Simulation summary

| compound | symmetry | case | theory | remark | result |
|---|---|---|---|---|---|
| zincblende cadmium(II) sulfide | F-43m | interstitial Na, μi = μi(pure element) for every species | r2SCAN with HSE06 band edges | a lower state may be missing; not checked against measurements | formation energy with Fermi level in mid gap -1.12 eV; most stable charge with Fermi level in mid gap 1 e |
| antiferroelectric lead zirconium oxide | - | substitutional Ca impurity at the Zr site, μi = μi(pure element) for every species | r2SCAN with HSE06 band edges | not checked against measurements | formation energy with Fermi level in mid gap 3.17 eV; most stable charge with Fermi level in mid gap -2 e |
| ZnInGaO4 (IGZO) | R3m | substitutional Hf impurity at the Zn site, μi = μi(pure element) for every species | r2SCAN with HSE06 band edges | not checked against measurements | formation energy with Fermi level in mid gap -6.73 eV; most stable charge with Fermi level in mid gap 2 e |
| 4H-SiC | P63mc | In on C's site, on the 2b site with 4 Si neighbours at a mean 1.88 Å, with the pure elements as reservoirs | HSE | not checked against measurements | formation energy with Fermi level in mid gap 9.79 eV; most stable charge with Fermi level in mid gap 1 e; formation energy with Fermi level at valence band top (charge +4) 6.58 eV; formation energy with Fermi level at valence band top (charge +3) 6.78 eV; formation energy with Fermi level at valence band top (charge +2) 7.22 eV; formation energy with Fermi level at valence band top (charge +1) 8.23 eV |
| ZnTe (zinc telluride) | F-43m | interstitial Cl, μi = μi(pure element) for every species | rev-vdW-DF2 with HSE06 band edges | a lower state may be missing; not checked against measurements | formation energy with Fermi level in mid gap 0.65 eV; most stable charge with Fermi level in mid gap -1 e |
| zinc-blende GeSi | F-43m | Ce on Si's site, with the pure elements as reservoirs | r2SCAN with HSE06 band edges | not converged with the cell's size; not checked against measurements | formation energy with Fermi level in mid gap 1.98 eV; most stable charge with Fermi level in mid gap 1 e |
| trigonal tellurium | P3121 | interstitial Li, μi = μi(pure element) for every species | rev-vdW-DF2 with HSE06 band edges | an unsure finite-size correction; a lower state may be missing; not checked against measurements | formation energy with Fermi level in mid gap -0.99 eV; most stable charge with Fermi level in mid gap 1 e |
| tetragonal perovskite lead titanium oxide | - | interstitial P, μi = μi(pure element) for every species | rev-vdW-DF2 with HSE06 band edges | a lower state may be missing; not checked against measurements | formation energy with Fermi level in mid gap 1.55 eV; most stable charge with Fermi level in mid gap 3 e |
| ferroelectric orthorhombic zirconium oxide | - | interstitial Pt, μi = μi(pure element) for every species | rev-vdW-DF2 with HSE06 band edges | a lower state may be missing; not checked against measurements | formation energy with Fermi level in mid gap 5.95 eV; most stable charge with Fermi level in mid gap 0.00 e |
| zinc-blende ZnSe | F-43m | interstitial B, with the pure elements as reservoirs | rev-vdW-DF2 with HSE06 band edges | a lower state may be missing; not checked against measurements | formation energy with Fermi level in mid gap 3.65 eV; most stable charge with Fermi level in mid gap 1 e |
| zinc-blende GaP | F-43m | interstitial W, with the pure elements as reservoirs | HSE | a lower state may be missing; a hybrid suits this metal reservoir poorly; not checked against measurements | formation energy with Fermi level in mid gap 5.02 eV; most stable charge with Fermi level in mid gap 0.00 e; formation energy with Fermi level at valence band top (charge +2) 3.36 eV; formation energy with Fermi level at valence band top (charge +1) 3.92 eV; formation energy with Fermi level at valence band top (charge 0) 5.02 eV |
| C-type lanthanum(III) oxide | - | substitutional Bi impurity at the La site, at the 8a Wyckoff position, CN = 6 (O), d_avg = 2.45 Å, Δμi = 0 for all exchanged species, referenced to the pure elements | r2SCAN with HSE06 band edges | not checked against measurements | formation energy with Fermi level in mid gap 6.19 eV; most stable charge with Fermi level in mid gap 0.00 e |
| diamond cubic elemental silicon | Fd-3m | Ru on a lattice site, μi = μi(pure element) for every species | HSE | a hybrid suits this metal reservoir poorly; not checked against measurements | formation energy with Fermi level in mid gap 0.91 eV; most stable charge with Fermi level in mid gap 0.00 e; formation energy with Fermi level at valence band top (charge 0) 0.91 eV |
| ordered Ge0.25Si0.75 | P-4m2 | substitutional In impurity at the Ge site, ordered compound, μi set to the pure elements | HSE | not checked against measurements | formation energy with Fermi level in mid gap 1.35 eV; most stable charge with Fermi level in mid gap -1 e; formation energy with Fermi level at valence band top (charge 0) 1.67 eV; formation energy with Fermi level at valence band top (charge -1) 1.81 eV |
| zincblende indium monoantimonide | F-43m | substitutional Ge impurity at the In site, μi = μi(pure element) for every species | rev-vdW-DF2 with HSE06 band edges | an unsure finite-size correction; not checked against measurements | formation energy with Fermi level in mid gap 0.45 eV; most stable charge with Fermi level in mid gap 1 e |
| 2H-molybdenum(IV) telluride | P63/mmc | substitutional S impurity at the Te site, μi = μi(pure element) for every species | r2SCAN+rVV10 with HSE06 band edges | not checked against measurements | formation energy with Fermi level in mid gap -0.86 eV; most stable charge with Fermi level in mid gap 0.00 e |